Task: estimate the HSE06 hybrid DFT result for AuK₂Rb₂Br₂Cl [P2/m] (+1.2% biaxial strain parallel to (001)).
Answer: theoretical VBM–CBM gap 3.74 eV

Q: What does rVV10 give for Mn₂GeCl₆ [C2/m] (with the lattice vectors of Mn₂GeBr₆)?
A: The magnetic moment per atom is 1.11 μB/atom.